Simulation summary

With TASK, we obtain for O-vacancy defect near the interface of an amorphous SiO₂ film on amorphous InGaZnO₄ (2.2 angstroms inside the InGaZnO₄ (amorphous) from interface 2) (remark: one site in one model; shallow levels aren't counted; the defect moves or rebonds away from this site; a lower structure may be missing) a preferred charge state for a Fermi level at the valence band top of amorphous InGaZnO₄ of 2 e and a stable defect charge for the Fermi level at the bottom of the conduction band of amorphous InGaZnO₄ of 0.00 e.